| Crystal | Symmetry | Case | Functional | Remark | Result |
|---|---|---|---|---|---|
| (101)-oriented α-cristobalite SiO2 with a single-silanol surface concentration of 4.9 × 10¹⁴ cm⁻² | - | O atom (in C8H12HfNO2; bonded to C and Hf; accepting an H bond from O; one of 2 alike) of the adsorbed product of the step O-Hf(C5H5)(NMe2)2* + HCOOH → O-Hf(C5H5)(NMe2)(O2CH)* + HNMe2 (earlier: HfCp(NMe2)3 binds at O-H and loses NMe2 as HNMe2), at a coverage of 0.61/nm² | HSE06 ΔSCF on r2SCAN+rVV10 geometries | its lab check passed, but had no case like this; the product may have lower forms | O 1s binding energy (referenced to the vacuum level of the adsorbate-free surface, calibrated to one measured line) 538.01 eV; O 1s BE shift from the substrate signal 0.06 eV |
| pristine ruthenium (0001) substrate | - | N atom (bonded to 3 C, and to Ru of the surface) of intact adsorbed NMe3, at a coverage of 0.99/nm² | PBEsol ΔSCF on r2SCAN+rVV10 geometries | not checked against measurements | core-level N 1s binding-energy shift (relative to N bonded to 3 C in gaseous NMe3, after adding the adsorbate-free surface's work function) 0.47 eV |
| Na interstitial in carbon-doped oxide (SiCOH) with CH3:Si = 2:3 | - | lowest-energy site per supercell, averaged over supercells | r2SCAN+rVV10 on r2SCAN geometries | not checked against measurements; the glass is a bond-switching model; charge or spin leaves the guest in some cells | (+1/0) level relative to the valence band maximum 5.40 eV |
| OH-terminated m-HfO2(-111) (terminal OH: 2.3 nm⁻², bridging OH: 2.3 nm⁻²) | - | C atom (in C7H12HfNO; bonded to 3 H and N; one of 2 alike) of the adsorbed product of the step O-Hf(C5H5)(NMe2)2* + H2O → O-Hf(C5H5)(NMe2)(OH)* + HNMe2 (earlier: HfCp(NMe2)3 binds at O-H and loses NMe2 as HNMe2), at a coverage of 0.76/nm² | r2SCAN ΔSCF on r2SCAN+rVV10 geometries | not checked against measurements; the product may have lower forms | C 1s core-level shift (CLS) from the C site with 3 H and one N as bonded neighbors in gas-phase Hf(C5H5)(NMe2)3 -0.60 eV; initial-state C 1s CLS (ref.: C bonded to 3 H and N in gas-phase HfCp(NMe2)3) 0.57 eV; electronic relaxation component of the C 1s core-electron binding energy (CEBE) shift from C coordinated by 3 H and one N in gas-phase (C5H5)Hf[N(CH3)2]3 -1.17 eV |
| Yb-doped wurtzite AlN with Yb on 25% of cation sites | - | fully relaxed Al36Yb12N48 supercell, one special quasi-random structure | HSE06 | - | c-axis longitudinal speed of sound under open-circuit conditions 7.39 km/s |
| asymmetric Σ17 61.9° (1 -5 5)/(-7 -1 1) GB in fluorite-type CoSi2 with interstitial C | - | position 76 in the MLIP stability order of 107 sites (most stable = 1), coverage of 0.99 solute atoms per nm² | r²SCAN | may depend on the cell's size | d_min(C-Si) 1.79 angstrom; net Bader charge of the C solute atom -2.44 e; V_Vor of solute C 9.4 Å³ |
| reaction Al(Me-amd)* → Al* + Me-amd* on Ir(111) | - | Me-amd: N,N'-dimethylacetamidinate | optB88-vdW//rev-vdW-DF2 | this method puts whole depositions too far uphill | ΔE of reaction with adsorbates at infinite separation 0.51 eV |
| InGaZnO4 (amorphous, low density, 5.53 g/cm³) | - | O atom (bonded to 2 In and 2 Zn; 2.47 Å from the defect) at an O vacancy (charge +2; the missing O was bonded to 1 In and 3 Zn; nearest metals Zn at 2.1 Å, In at 2.2 Å, Zn at 2.7 Å, Zn at 2.8 Å and Ga at 3.3 Å) | r²SCAN | not checked against measurements; a learned potential made the glass; without the cell's charged background, about 0.2 eV higher per unit of positive charge; with the core hole its sign may differ | initial-state O 1s core-level shift (CLS) from the mean O binding energy in the defect-free film 0.80 eV; initial-state oxygen 1s core-electron binding energy minus that of the same atom without the defect 0.89 eV |
| gaseous MoCl3(NEtMe) | - | name: trichloro(ethylmethylamido)molybdenum | ωB97X-D3(BJ) | - | highest chlorine atomic spin population (Hirshfeld) 0.17; sum of Hirshfeld atomic spin populations over the ethylmethylamido ligand 0.05 |
| the aqueous cleavage of the Si-N bond of Si(OH)3-NH2 (a cluster model of silicon nitride) by OH⁻ | - | 1 further explicit water, etchant at 1 mol/L, associative path | ωB97M-V/SMD//B3LYP-D4 | this method missed its lab check; with so few waters the separated reactants lie too high, so the etchant seems too reactive; ωB97M-V's Si-N barriers are far below those from measured etch rates | overall free-energy barrier ΔG‡ (25 °C, largest climb from the reactants or any earlier minimum) 46.7 kJ/mol; log10 of the per-bond transition state theory rate in s⁻¹ at 25 °C in 1 M etchant 4.6; dilute-limit log k at 25 °C (k = second-order Eyring rate constant per bond in M⁻¹ s⁻¹) 7.9 |
| gas-phase dissociation IrCp(C2H4)2⁺ → Ir(C2H4)2 + Cp⁺ | - | - | ωB97M-V//ωB97X-D3(BJ) | not checked against measurements | dissociation energy at 0 K 5.07 eV |
| adsorbed CH3NCH2 on Al/Rh-terminated RhAl(110) | - | - | rev-vdW-DF2 | - | shortest C–Rh bond length between adsorbate and surface 2.14 angstrom; shortest N–Al bond length between adsorbate and surface 1.92 angstrom; shortest N–Rh bond length between adsorbate and surface 2.22 angstrom; adsorbate C–H bond length 1.10 angstrom; max. C-N bond length (adsorbate) 1.47 angstrom |
| 2H-WS2 | P63/mmc | Cl on S's site | HSE06 | a charge may not be stable; this method missed its lab check | minimum stable charge state -1 e |
| gas-phase reaction WCl5 + SiH4 → WHCl4 + SiH3Cl | - | - | PBE0-D3(BJ) | spin-orbit coupling is treated only roughly | imaginary frequency of the transition state (absolute value) 186 cm^-1; Si-H distance of the breaking bond at the TS 1.727 angstrom; W-Cl distance of the breaking bond at the TS 2.484 angstrom; d_TS(W-H), forming bond 1.785 angstrom; d_TS(Cl-Si), forming bond 2.374 angstrom |
| a-Al2O3 with an OH site density of 7.2 sites/nm² | - | reaction [C4H10O3P]* + Mo(PhEt)2 → [C4H10O3P]Mo(PhEt)* + PhEt (Mo(PhEt)2 = bis(ethylbenzene)molybdenum) at a full inhibitor layer of butylphosphonic acid (bound by BuPO3H2 + OH* → PC4H10O3* + H2O; 5.4 per nm²), less one molecule per cell,, 10 Pa gas pressure, 1.11 nm² cell | transition-state theory on r2SCAN+rVV10 | not checked against measurements; from a constrained structure, not a true saddle; one patch of a glass that a learned potential made; the products lie above the transition state; the reference layer relaxed to a lower form; the slab has a lower form; with estimated vibrations | log10 of the reaction probability at 250 °C -23.2 |
| amorphous In-Ga-Zn oxide (In:Ga:Zn = 1:1:4) | - | O atom (bonded to 4 Zn at 1.92 to 2.06 Å), defect-free, quenched sample 4 | HSE06 on r2SCAN geometries | such values missed their lab check; a learned potential made the glass | ¹⁷O quadrupolar coupling constant C_Q -2.22 MHz |
| bare Rh(111) | - | F atom (bonded to C; one of 3 alike) of intact adsorbed CF3COOH, coverage 1.01 per nm² | PBEsol ΔSCF on r2SCAN+rVV10 geometries | its lab check passed, but had no case like this | Fermi-referenced F 1s XPS binding energy calibrated to a single measured peak 686.93 eV |
| aqueous cleavage of the Si-O bond of SiH(OH)2-OSiH3 (a cluster model of hydrogen silsesquioxane) by acid hydrolysis with H3O⁺ | - | 1 M etchant, 3 more waters treated explicitly, associative channel | ωB97M-V/SMD//B3LYP-D4 | this method missed its lab check; the change with temperature is unreliable; probably too high, as the hydronium must stay beside the bond | overall free-energy barrier ΔG‡ (80 °C, largest climb from the reactants or any earlier minimum) 95.2 kJ/mol; log10 of the per-bond transition state theory rate in s⁻¹ at 80 °C in 1 M etchant -1.2; overall free-energy barrier ΔG‡ (160 °C, largest climb from the reactants or any earlier minimum) 111.4 kJ/mol; log10 of the per-bond transition state theory rate in s⁻¹ at 160 °C in 1 M etchant -0.5 |
| the reaction CH3NH* → CH3N* + H* on Al/Co-terminated CoAl(110) | - | - | harmonic transition-state theory on r2SCAN+rVV10//rev-vdW-DF2 | the same calculation in rev-vdW-DF2 missed its lab check on barriers; the slab's lower magnetic state isn't used | log10 of the forward rate coefficient in s⁻¹ at 200 °C 9.8; log10 of the forward rate coefficient in s⁻¹ at 300 °C 10.4; log10 of the forward rate coefficient in s⁻¹ at 400 °C 10.9; log10 of the backward rate constant in site⁻¹ s⁻¹ at 300 °C and unit coverages 2.0 |
| carbon–lanthanum neutral-atom pair in isolation | - | lowest-energy state found, zero impact parameter, as a function of c.m. collision energy | scalar-relativistic ωB97M-V | not checked against measurements | minimum approach distance at an energy of 1 eV 1.437 angstrom; minimum approach distance at an energy of 3 eV 1.388 angstrom; minimum approach distance at an energy of 10 eV 1.277 angstrom; minimum approach distance at an energy of 30 eV 1.115 angstrom; minimum approach distance at an energy of 100 eV 0.884 angstrom; minimum approach distance at an energy of 300 eV 0.652 angstrom |
| gaseous PdCp⁺ | - | triplet, cation of: (cyclopentadienyl)palladium | r2SCAN-D4//ωB97X-D3(BJ) | the singlet is spin-contaminated, so the true gap is probably about twice this | singlet energy relative to the triplet (without ZPE) 0.18 eV |
| adlayer of Cp on Mo(110) | - | in-plane cell area 1.12 nm² | optB88-vdW//rev-vdW-DF2 | not checked against measurements; at best metastable in rev-vdW-DF2; a forced packing, past saturation | average formation energy per adsorbate with respect to CH4 and H2 gases, 4.5 adsorbates/nm² 4.69 eV |
| CH3CH(CH3)OH* on W(110) | - | - | rev-vdW-DF2 | this method missed its lab check on binding energies | free energy of adsorption with harmonic vibrational contributions at 200 °C and 10 Pa 0.19 eV; free energy of adsorption with harmonic vibrational contributions at 300 °C and 10 Pa 0.44 eV; free energy of adsorption with harmonic vibrational contributions at 400 °C and 10 Pa 0.68 eV |
| a-InGaZnO (In:Ga:Zn = 3:1:2) | - | O atom (bonded to 3 In and 1 Zn at 1.93 to 2.36 Å), defect-free, melt-quenched sample 7 | r2SCAN with semicore states | such values missed their lab check; a learned potential made the glass | ¹⁷O quadrupolar coupling constant C_Q 3.31 MHz |